First-principles data

Formula & Space group & Case & Theory & r²SCAN+U-based G₀W₀ fundamental gap including spin–orbit interaction [eV] & Spin splitting of the conduction band edge (G0W0 on r2SCAN+U with SOC) [eV] & Separation between the conduction band edge and the lowest unoccupied d state (G0W0+SOC, r2SCAN+U starting point) [eV] \\
\hline
Li$_2$FeVO$_4$ & I$\bar{4}$m2 & start: r²SCAN+U & spin-polarised G0W0 from r2SCAN+U (with PBEsol+U's spin-orbit coupling added) & 1.55 & 0.00 & 0.00 \\